Computed values

SrI2 [R-3m], two-dimensional structure, 1 layer by GW (G₀W₀@r2SCAN) => calculated smallest direct gap 7.494 eV